Simulation summary

crystal  space group  system  functional  electronic DOS in a window of about ±0.2 eV centered on the Fermi energy [states/eV per atom]
LiNiSSe  P3m1  (11-20) surface, 6.9 Å film  DFT (PBE)  0.520